DFT results

At the r²SCAN level, Sr 3d core electrons in O6PdSr4 (R-3c) (reference: strontium, in space group 225) shows a core-level-to-VBM binding energy difference of 131.32 eV, a XPS chemical shift of -2.88 eV, a core-level shift excluding final-state screening of -4.38 eV and a final-state part of the XPS binding energy shift of 1.50 eV.
At the HSE level, Sb 3d5/2 core electrons in AlIn7Sb8 (F-43m) shows a core-level-to-VBM binding energy difference of 524.72 eV.
According to r²SCAN, Bi 4f core electrons in KSbO3-type BiKO3 (reference: bismuth, in space group 166) has a core-level-to-VBM binding energy difference of 156.42 eV, a XPS chemical shift of -0.58 eV, a core-level shift excluding final-state screening of -1.77 eV and a final-state part of the XPS binding energy shift of 1.19 eV.
At the HSE level, Bi 4f7/2 core electrons in Bi2O9SrTa2 (I4/mmm) shows a core-level-to-VBM binding energy difference of 155.77 eV.
According to HSE, Te 3d5/2 core electrons in AlCuTe2 (I-42d) has a core-level-to-VBM binding energy difference of 569.59 eV.
According to r²SCAN, the Se 3d core level of ZrSe3 (Cmcm) (reference: 2H-NbSe2, in space group 194) has a core-level-to-VBM binding energy difference of 53.67 eV, a XPS chemical shift of 0.57 eV, a core-level shift excluding final-state screening of 0.13 eV and a final-state part of the XPS binding energy shift of 0.44 eV.
At the r²SCAN level, C 1s core electrons in C3Lu2N6 (R-3c) (reference: graphite, in space group 194) shows a core-level-to-VBM binding energy difference of 285.20 eV, a XPS chemical shift of 0.80 eV, a core-level shift excluding final-state screening of -0.47 eV and a final-state part of the XPS binding energy shift of 1.27 eV.
At the HSE level, C 1s core electrons in C2N4Si (Pn-3m) shows a core-level-to-VBM binding energy difference of 285.57 eV.
At the r²SCAN level, Ca 2p core electrons in Ca3Cu2O5 (Immm) (reference: calcium, in space group 225) shows a core-level-to-VBM binding energy difference of 344.69 eV, a XPS chemical shift of -1.51 eV, a core-level shift excluding final-state screening of -3.63 eV and a final-state part of the XPS binding energy shift of 2.13 eV.
At the r²SCAN level, the V 2p core level of Sr3V2O8 (R-3m) (reference: vanadium, in space group 229) shows a core-level-to-VBM binding energy difference of 514.04 eV, a XPS chemical shift of 1.94 eV, a core-level shift excluding final-state screening of -0.34 eV and a final-state part of the XPS binding energy shift of 2.29 eV.
According to r²SCAN, O 1s core electrons in AsAuO4 (C2/c) (reference: IrO2, in space group 136) has a core-level-to-VBM binding energy difference of 529.36 eV, a XPS chemical shift of -0.64 eV, a core-level shift excluding final-state screening of -2.20 eV and a final-state part of the XPS binding energy shift of 1.56 eV.
At the r²SCAN level, Sr 3d core electrons in BaO5Sr4 (C2/m) (reference: strontium, in space group 225) shows a core-level-to-VBM binding energy difference of 131.06 eV, a XPS chemical shift of -3.14 eV, a core-level shift excluding final-state screening of -4.75 eV and a final-state part of the XPS binding energy shift of 1.61 eV.
According to r²SCAN, In 3d core electrons in In3Ru (P42/mnm) (reference: indium, in space group 139) has a core-level-to-VBM binding energy difference of 443.72 eV, a XPS chemical shift of -0.18 eV, a core-level shift excluding final-state screening of -0.44 eV and a final-state part of the XPS binding energy shift of 0.27 eV.
According to HSE, O 1s core electrons in BaO4Y2 (Pnma) has a core-level-to-VBM binding energy difference of 525.91 eV.
According to HSE, P 2p3/2 core electrons in grattarolaite (Fe3O7P) has a core-level-to-VBM binding energy difference of 130.02 eV.
At the r²SCAN level, O 1s core electrons in GdO4V (I41/a) (reference: IrO2, in space group 136) shows a core-level-to-VBM binding energy difference of 527.76 eV, a XPS chemical shift of -2.24 eV, a core-level shift excluding final-state screening of -3.38 eV and a final-state part of the XPS binding energy shift of 1.14 eV.
According to r²SCAN, the O 1s core level of Bi2CuO4 (P4/ncc) (reference: IrO2, in space group 136) has a core-level-to-VBM binding energy difference of 528.83 eV, a XPS chemical shift of -1.17 eV, a core-level shift excluding final-state screening of -1.87 eV and a final-state part of the XPS binding energy shift of 0.70 eV.
According to HSE, Pd 3d5/2 core electrons in N2O6Pd (P21/c) has a core-level-to-VBM binding energy difference of 334.44 eV.
According to r²SCAN, the S 2p core level of Ag2GeS3 (Cmc21) (reference: 2H-TaS2, in space group 194) has a core-level-to-VBM binding energy difference of 161.65 eV, a XPS chemical shift of 0.84 eV, a core-level shift excluding final-state screening of 0.41 eV and a final-state part of the XPS binding energy shift of 0.43 eV.
According to r²SCAN, B 1s core electrons in BBaFO3Zn (P-6) (reference: ZrB2, in space group 191) has a core-level-to-VBM binding energy difference of 188.94 eV, a XPS chemical shift of 1.04 eV, a core-level shift excluding final-state screening of -1.93 eV and a final-state part of the XPS binding energy shift of 2.97 eV.
According to HSE, Al 2p3/2 core electrons in AlAsSZn (R3m) has a core-level-to-VBM binding energy difference of 72.59 eV.
According to HSE, the Se 3d5/2 core level of Ge8Se7S (P-1) has a core-level-to-VBM binding energy difference of 53.07 eV.
According to HSE, the Hf 4f7/2 core level of HfGeO4 (I41/a) has a core-level-to-VBM binding energy difference of 13.82 eV.
At the HSE level, the Se 3d5/2 core level of wurtzite ZnSe (P63mc) shows a core-level-to-VBM binding energy difference of 52.59 eV.
According to r²SCAN, Zn 2p core electrons in B6O12SZn4 (I-43m) (reference: zinc, in space group 194) has a core-level-to-VBM binding energy difference of 1019.70 eV, a XPS chemical shift of -2.10 eV, a core-level shift excluding final-state screening of -4.32 eV and a final-state part of the XPS binding energy shift of 2.23 eV.
At the r²SCAN level, O 1s core electrons in monoclinic AlNbO4 (reference: IrO2, in space group 136) shows a core-level-to-VBM binding energy difference of 528.05 eV, a XPS chemical shift of -1.95 eV, a core-level shift excluding final-state screening of -3.74 eV and a final-state part of the XPS binding energy shift of 1.79 eV.
According to HSE, the O 1s core level of ilmenite NiTiO3 (R-3) has a core-level-to-VBM binding energy difference of 526.75 eV.
At the HSE level, O 1s core electrons in Ba3O9Y4 (R32) shows a core-level-to-VBM binding energy difference of 525.86 eV.
According to r²SCAN, O 1s core electrons in La2O2Te (I4/mmm) (reference: IrO2, in space group 136) has a core-level-to-VBM binding energy difference of 528.98 eV, a XPS chemical shift of -1.02 eV, a core-level shift excluding final-state screening of -2.12 eV and a final-state part of the XPS binding energy shift of 1.10 eV.
At the r²SCAN level, O 1s core electrons in NiAs-type BaO (reference: IrO2, in space group 136) shows a core-level-to-VBM binding energy difference of 527.10 eV, a XPS chemical shift of -2.90 eV, a core-level shift excluding final-state screening of -3.98 eV and a final-state part of the XPS binding energy shift of 1.08 eV.
According to r²SCAN, Sc 2p core electrons in thortveitite (O7Sc2Si2) (C2/m) (reference: scandium, in space group 194) has a core-level-to-VBM binding energy difference of 399.18 eV, a XPS chemical shift of 0.88 eV, a core-level shift excluding final-state screening of -2.09 eV and a final-state part of the XPS binding energy shift of 2.97 eV.
According to r²SCAN, the O 1s core level of TiNb3O6 (R-3) (reference: IrO2, in space group 136) has a core-level-to-VBM binding energy difference of 530.31 eV, a XPS chemical shift of 0.31 eV, a core-level shift excluding final-state screening of -0.57 eV and a final-state part of the XPS binding energy shift of 0.88 eV.